Computed values

r2SCAN + spin-orbit coupling gives Ca6Sb3As (space group P21/c) a valence spin splitting of 0.00 meV, a valence spin splitting coefficient α of 0.00 eV Å, a conduction spin splitting of 0.00 meV and a conduction spin splitting coefficient α of 0.00 eV Å.
r2SCAN + spin-orbit coupling predicts that C13H18N8 (space group P-1) has a valence spin splitting of 0.00 meV, a valence spin splitting coefficient α of 0.00 eV Å, a conduction spin splitting of 0.00 meV and a conduction spin splitting coefficient α of 0.00 eV Å.
r2SCAN + spin-orbit coupling predicts that silver hexafluoroantimonate (AgSbF6) (space group P42/mcm) has a valence spin splitting of 0.00 meV, a valence spin splitting coefficient α of 0.00 eV Å, a conduction spin splitting of 0.00 meV and a conduction spin splitting coefficient α of 0.00 eV Å.
r2SCAN + spin-orbit coupling gives PbC10N2H8Br2 (space group C2/m) a valence spin splitting of 0.00 meV, a valence spin splitting coefficient α of 0.00 eV Å, a conduction spin splitting of 0.00 meV and a conduction spin splitting coefficient α of 0.00 eV Å.
r2SCAN + spin-orbit coupling predicts that Ca3CdBr6Cl2 (space group C2/m) has a valence spin splitting of 0.00 meV, a valence spin splitting coefficient α of 0.00 eV Å, a conduction spin splitting of 0.00 meV and a conduction spin splitting coefficient α of 0.00 eV Å.
r2SCAN + spin-orbit coupling predicts that lutetium molybdate (Lu2Mo3O12) (space group Pbcn) has a valence spin splitting of 0.00 meV, a valence spin splitting coefficient α of 0.00 eV Å, a conduction spin splitting of 0.00 meV and a conduction spin splitting coefficient α of 0.00 eV Å.
r2SCAN + spin-orbit coupling predicts that AgPb2PaS5 (space group Cmc21) has a valence spin splitting of 3 meV, a conduction spin splitting of 24 meV and a conduction spin splitting coefficient α of 0.19 eV Å.
r2SCAN + spin-orbit coupling gives magnesium telluride (MgTe) (space group P4/nmm) a valence spin splitting of 0.00 meV, a valence spin splitting coefficient α of 0.00 eV Å, a conduction spin splitting of 0.00 meV and a conduction spin splitting coefficient α of 0.00 eV Å.
r2SCAN + spin-orbit coupling predicts that Na4P2Se6 (space group Cmce) has a valence spin splitting of 0.00 meV, a valence spin splitting coefficient α of 0.00 eV Å, a conduction spin splitting of 0.00 meV and a conduction spin splitting coefficient α of 0.00 eV Å.
r2SCAN + spin-orbit coupling gives LaYCu2O2S2 (space group P4mm) a valence spin splitting of 0.00 meV and a conduction spin splitting of 0.00 meV.
r2SCAN + spin-orbit coupling gives C6H7ClINO4 (space group P-1) a valence spin splitting of 0.00 meV, a valence spin splitting coefficient α of 0.00 eV Å, a conduction spin splitting of 0.00 meV and a conduction spin splitting coefficient α of 0.00 eV Å.
r2SCAN + spin-orbit coupling predicts that Ga2Te2IBr (space group Cm) has a valence spin splitting of 18 meV, a valence spin splitting coefficient α of 0.41 eV Å and a conduction spin splitting of 5 meV.